Q: What does r²SCAN give for KEuMn2O6 (space group P4/mmm)?
A: The magnetic moment per atom is 0.00 μB/atom.

Task: estimate the r2SCAN+U result for CoMn2F6 (space group No. 12).
Answer: largest atom-resolved magnetic moment 4.27 μB, spontaneous magnetization 0.77 T and energy gain of the FM state over the most stable alternative spin configuration -14 meV per magnetic atom

Task: estimate the r²SCAN result for Li2HgO2 (space group No. 38).
Answer: mass density 6.57 g/cm³, energy above the lowest-energy combination of other phases 104 meV atom⁻¹ and cohesive energy 3.23 eV per atom

Task: estimate the r2SCAN+U result for MnV4O5 (space group No. 12).
Answer: ΔH_f -2.07 eV per atom

Q: What does r²SCAN give for Cs3CuBi2 (space group No. 12)?
A: The mass density is 5.16 g/cm³, the cohesive energy is 2.04 eV per atom and the electronic density of states at the Fermi level N(E_F) is 0.075 per eV per atom.

Q: What does r2SCAN+U give for BaLa2Ni2O6 (space group No. 139)?
A: The average volume per atom is 14.4 Å^3/atom.

Task: estimate the r²SCAN result for CaCeTa2O8 (space group No. 3) (without spin polarization).
Answer: computed bandgap 1.96 eV

Q: What does r²SCAN give for SrHfO3 (space group Cmcm)?
A: The ΔH_f is -3.55 eV per atom.
In the lab, SrHfO3 (Pnma) shows a formation enthalpy of -426.26 kcal/mol (298 K).

Q: What does GGA-PBE give for Er2Mg3 (space group No. 139) (without spin polarization)?
A: The bulk modulus K is 43 GPa.

Task: estimate the r²SCAN result for MnFeCoNi (space group No. 216).
Answer: largest atom-resolved magnetic moment 3.61 μB, spontaneous magnetization 2.35 T, spin polarization ratio at the Fermi energy (absolute value) 48 % and energy gain of the FM state over the most stable alternative spin configuration 196 meV per magnetic atom
In experiments on MnFeCoNi (fcc, Fm-3m), the saturation moment per atom is 0.19 μB (as-cast, not at 0 K).

Q: What does DD-r2SCANH give for BeCN2 (space group No. 119)?
A: The computed bandgap is 6.39 eV.

Q: What does r²SCAN give for Ti2Mn2AlC3 (space group P63/mmc)?
A: The ΔH_f is -0.59 eV per atom.

Q: What does HSEsol give for RbYSe2 (space group No. 166)?
A: The ΔH_f is -1.98 eV per atom.

Q: What does r2SCAN+rVV10 give for AgAlCl5 (space group No. 12)?
A: The computed bandgap is 0.71 eV.

Q: What does r²SCAN give for Zn2AuGaO4 (space group No. 156)?
A: The computed bandgap is 0.00 eV.

Task: estimate the r2SCAN+U result for Li2Fe2WO8 (space group No. 1).
Answer: magnetic moment per atom 0.00 μB/atom

Task: estimate the GGA-PBE result for BaSmCuSe3 (space group No. 63).
Answer: average volume per atom 27.0 Å^3/atom

Q: What does rev-vdW-DF2 give for TlBiSeI2 (space group No. 11)?
A: The computed monolayer E_g,dir − E_g is 0.00 eV, the ionisation energy of a free-standing layer is 6.05 eV, the ΔE_vac across an isolated layer is 0.00 eV, the computed bandgap difference ΔE_g (isolated layer minus bulk crystal) is 0.04 eV and the isolated-layer net areal moment density m/A is 0 μB per nm².

Task: estimate the r²SCAN result for Hf4CoP (space group No. 125).
Answer: mass density 12.44 g/cm³, energy above the lowest-energy combination of other phases 73 meV atom⁻¹, cohesive energy 6.23 eV per atom and electronic density of states at the Fermi level N(E_F) 0.86 per eV per atom

Task: estimate the r2SCAN+rVV10 result for VClF3 (space group No. 41).
Answer: largest atom-resolved magnetic moment 0.78 μB, spontaneous magnetization 0.00 T and energy gain of the FM state over the most stable alternative spin configuration -10 meV per magnetic atom

Q: What does r²SCAN give for Rh3Tl4In2 (space group No. 140)?
A: The mass density is 11.71 g/cm³, the energy above the lowest-energy combination of other phases is 84 meV atom⁻¹, the cohesive energy is 3.43 eV per atom and the electronic density of states at the Fermi level N(E_F) is 0.44 per eV per atom.

Q: What does evGW0 from r2SCAN give for Li2Pt3S4 (space group No. 14)?
A: The smallest direct gap from eigenvalue self-consistent GW0 is 1.92 eV.

Task: estimate the r²SCAN result for Ca2Pd7Zn10 (space group No. 160).
Answer: mass density 8.09 g/cm³, energy above the lowest-energy combination of other phases 55 meV atom⁻¹, cohesive energy 3.02 eV per atom and electronic density of states at the Fermi level N(E_F) 0.45 per eV per atom

Q: What does vdW-DF-cx give for Ca5TeSe4 (space group No. 139)?
A: The ΔH_f is -2.00 eV per atom.

Task: estimate the HSE result for YB3O6 (space group No. 146).
Answer: computed direct gap E_g^dir 6.89 eV

Q: What does r2SCANh give for LaBiO2Cl2 (space group No. 51)?
A: The average volume per atom is 19.3 Å^3/atom.

Q: What does r²SCAN give for LaPdGe2 (space group Cmcm)?
A: The average volume per atom is 21.2 Å^3/atom.

Q: What does r²SCAN give for LiMoO3 (space group R3c)?
A: The ΔH_f is -2.19 eV per atom.

Task: estimate the r²SCAN result for K2CoMnS4 (space group No. 5).
Answer: average volume per atom 24.5 Å^3/atom

Task: estimate the r²SCAN result for Li5TlSn (space group R3m).
Answer: mass density 4.64 g/cm³, energy above the lowest-energy combination of other phases -6 meV atom⁻¹, cohesive energy 2.26 eV per atom and electronic density of states at the Fermi level N(E_F) 0.22 per eV per atom

Q: What does r²SCAN give for MgVGe (space group No. 139)?
A: The largest atom-resolved magnetic moment is 1.14 μB, the spontaneous magnetization is 0.00 T, the spin polarization ratio at the Fermi energy (absolute value) is 0.0 % and the energy gain of the FM state over the most stable alternative spin configuration is -44.3 meV per magnetic atom.

Task: estimate the GGA-PBE result for Cs5GdO4 (space group No. 5).
Answer: average volume per atom 29.8 Å^3/atom